DFT results

| formula | space group | case | functional | remark | result | measured |
|---|---|---|---|---|---|---|
| SrCaMgP2 | Cmc21 | (010) surface | r2SCAN | - | specific surface energy 0.94 J/m² | - |
| Li₈Sb₂Te | I4/mmm | - | r2SCAN | - | shear modulus 25 GPa; elastic modulus (E) 59 GPa | - |
| MgSe₂Zn | I-42d | ion: Zn, by: vacancy, directions: 1 | a search for hops corrected in HSE06 (with a learned potential, which alone relaxed some or all structures) | here with no correction for the supercell's size | HSE06 hybrid-functional diffusion barrier of zinc vacancies along the easiest route 1.28 eV | - |
| C₂Nb₂V | C2/m | - | r2SCAN | - | ΔEf -0.61 eV atom⁻¹ | - |
| I₂PdSe(1-11) | P-1 | - | r2SCAN+rVV10 | - | specific surface energy 0.20 J/m² | - |
| Na₂Se₃Sn | P2₁/c | - | r2SCAN+rVV10 | - | ΔEf -0.92 eV atom⁻¹ | - |
| Ba₂O₄Sc | I4/mmm | - | r2SCAN | - | ΔEf -3.01 eV atom⁻¹ | - |
| AsCrTi | P-62m | - | r2SCAN | - | bulk modulus 116 GPa | - |
| CrIn₄ | Im-3m | - | r2SCAN | - | atomic volume 25.2 Å^3/atom | - |
| AlNiSe₇Y₃ | P6₃ | - | r2SCAN | - | shear modulus 31 GPa; elastic modulus (E) 78 GPa | - |
| Cu₁₃Li₃(211) | Amm2 | - | r2SCAN | - | specific surface energy 1.42 J/m² | - |
| As₂GeTe₄ | R-3m | ISPIN = 1 | r2SCAN+rVV10 | - | atomic volume 28.0 Å^3/atom | - |
| Sc2Ir6C | Fm-3m | - | r2SCAN | - | ΔEf -0.66 eV atom⁻¹ | - |
| MoN (molybdenum mononitride) | P6₃/mmc | - | r2SCAN | - | ΔEf -0.50 eV atom⁻¹ | MoN (phase not stated): formation enthalpy = -17 kcal/mol, or -0.369 eV/atom |
| orthorhombic lutetium nickelate | - | - | r2SCAN | - | calculated band gap Eg 0.28 eV | - |
| Cu₇Ge | Fm-3m | - | r2SCAN | - | ΔEf 0.01 eV atom⁻¹ | - |
| AsBe₂P₃Si₂ | C2 | - | r2SCAN | - | ΔEf -0.41 eV atom⁻¹ | - |
| BrCa₂H₃ | P-3m1 | - | diffusion Monte Carlo on cohesion (with LDA's fixed nodes, against r2SCAN) | - | change in cohesive energy on going from DFT to diffusion QMC -0.06 eV atom⁻¹ | - |
| MgCdO2 | R-3m | - | HSE06 | - | calculated band gap Eg 2.93 eV | - |
| HgMgTe₄Zn₂ | I-42m | - | r2SCAN+rVV10 | - | shear modulus 18 GPa; elastic modulus (E) 47.1 GPa | - |
| KFeP₂O₇ (potassium iron(III) diphosphate) | P2₁/c | - | r2SCAN+U | - | calculated smallest direct gap 2.88 eV | - |
| FeLaSi | P4/nmm | - | r2SCAN | - | shear modulus 31 GPa; elastic modulus (E) 79 GPa | - |
| Ba₂GaS₅Sb(011) | Pnma | - | r2SCAN+rVV10 | - | specific surface energy 0.38 J/m² | - |
| Mn₄RuW₅(100) | P4/mmm | - | r2SCAN | - | specific surface energy 2.69 J/m² | - |
| Hf3GaC2 | P63/mmc | - | r2SCAN | - | ΔEf -0.95 eV atom⁻¹ | - |
| Zr5Bi | P21/m | no spin | r2SCAN | - | atomic volume 23.3 Å^3/atom | - |
| B₄La₂Rh₅ | Fmmm | - | PBEsol+DMFT at 600 K with a fixed double counting | - | percentage of magnetic-ion-derived states at the poorer edge of the DMFT gap Eg, reported as 0 if Eg is zero or set by a wide band 0.00 % | - |
| AlFeH₆Na | P312 | - | HSE06 | - | calculated smallest direct gap 3.51 eV | - |
| BiAs (bismuth arsenide) | R3m | - | r2SCAN+rVV10 | - | atomic volume 27.9 Å^3/atom | - |
| B₆Ta₂Zr | P6/mmm | - | r2SCAN | - | shear modulus 221 GPa; elastic modulus (E) 529 GPa | - |
| half-Heusler MgPtSb | F-43m | (111) surface | r2SCAN | - | specific surface energy 0.90 J/m² | - |
| STi₂Zr | Cmcm | - | r2SCAN | - | atomic volume 16.4 Å^3/atom | - |